Calculated properties

tetragonal Sr5Au2O8 [No. 139], (112)-oriented surface by DFT-r2SCAN => E_surf 0.9 J/m^2
beta-thallium tellurite, (10-4)-oriented surface by r²SCAN+rVV10 => E_surf 0.3 J/m^2